First-principles data

DFT (PBEsol) predicts that ZrNbFe4 (space group F-43m) has a formation energy of -0.2 eV per atom.
r2SCAN+rVV10 gives InBS3 (space group Cm) a density of 3.28 g/cm³, an energy above competing phases of 78 meV/atom and a cohesive energy of 4.18 eV/atom.
r2SCAN+rVV10 gives CoTiMoS6 (space group R3m) a formation energy of -0.9 eV per atom.
r2SCAN+rVV10 predicts that BaMo2O6 (space group C2/c) has a formation energy of -2.5 eV per atom.
HSE06 hybrid DFT gives CaMg15Si8 (space group Pm) a calculated band gap of 0.0 eV.
r2SCAN+rVV10 predicts that GeSb2Se7 (space group P1) has a volume of 28 Å³ per atom.
r2SCAN meta-GGA gives Hf3TiN5 (space group Cmc2_1) a volume of 11 Å³ per atom.
r2SCAN meta-GGA predicts that CoTi2WN5 (space group C2/m) has a calculated band gap of 0.0 eV.
r2SCAN meta-GGA predicts that CaAl2TaS6 (space group P6_3/mcm) has a largest atomic moment of 0.49 μB, a magnetisation of 0.05 T, a size of the spin polarisation at Fermi level of 100 % and a lead of parallel spins over the best other order of 16 meV per magnetic atom.
r2SCAN meta-GGA predicts that MgCu2Ag (space group P3) has a density of 7.24 g/cm³, an energy above competing phases of 25 meV/atom, a cohesive energy of 3.17 eV/atom and a states at Fermi level of 0.36 per eV per atom.
r2SCAN meta-GGA gives the (210) surface of VRh (space group Pm-3m) (remark: perhaps lowered by a distortion) a surface energy of 2.4 J/m².
r2SCAN+rVV10 predicts that Ti2VSiP5 (space group Pmmn) has a net magnetic moment of 0.0 μB per atom.